Simulation summary

[r2SCAN] Co2AlSi2 in P-3m1, +2.25% shear strain between [1-100] and [11-20]: mean density of states in a window of roughly ±0.2 eV centred on EF = 0.285 states/eV per atom, strain-induced change in total energy = 2.350 meV atom⁻¹, stress in shear = 2.784 GPa
[HSE06] SrPbSn2O6 in I-42m, -1.5% biaxial strain parallel to (100): theoretical Eg^dir = 3.835 eV, median optical transition energy = 9.368 eV, strain-induced change in total energy = 6.354 meV atom⁻¹, avg. in-plane stress (+ = tension) = -4.954 GPa
[PBEsol] Mn2Sn in P-62m, without spin polarization: mean density of states in a window of roughly ±0.2 eV centred on EF = 1.744 states/eV per atom
[mBEEF] C16H24B2P2 in P-1, P = 0.5 GPa (remark: doubtful): directional harmonic mean hole mass ⟨1/mh*⟩⁻¹ = 2.165 m₀
[LDA] Ru2RhNi2Ga5 in R-3m, +1% uniaxial strain along [0001], other dimensions held: mean density of states in a window of roughly ±0.2 eV centred on EF = 0.412 states/eV per atom, strain-induced change in total energy = 1.155 meV atom⁻¹, uniaxial normal stress (compression negative) = 3.093 GPa
[HSE06+D3(BJ)] ordered SnVS0.5Se3.5 in P3m1: largest single-site spin moment (m_max) = 1.661 μ_B
[WC] Co3PdTe8 in C2/m, +1.6% uniaxial strain along [010]: theoretical VBM–CBM gap = 0.00 eV
[SG4] RaPtCl6 in R-3m, -0.75% biaxial strain parallel to (0001): volume = 26.1 A^3/atom